With rev-vdW-DF2, we obtain for the reaction CH2C* → CH2* + C* on Si-terminated Mo3Si(110) a breaking C–C bond length in the transition state of 2.08 Å, a magnitude of the TS imaginary frequency with the slab atoms held fixed of 450 cm⁻¹, a net Bader charge on the adsorbate in the activated complex of -2.06 e and a ZPE correction to the forward barrier of -0.09 eV.